r2SCAN meta-GGA predicts that HfTi3C3Si (R3m) (-0.5% uniaxial strain along [0001]) has an average transverse strain of 0.097 %.